Ge(100)-2×1 with the dangling bond of every dimer atom saturated by one H, etch step (*Ge)2(*GeH)GeBr + Br2(g) → (*Ge)2GeBr2 + *GeHBr (Br2 breaking the Ge-Ge dimer bond), 1.28 nm² cell by r2SCAN+rVV10 -> new Ge-Br bond length in the product, shorter of two 2.33 angstrom, length of the new Ge-Br bond in the product, longer of two 2.34 angstrom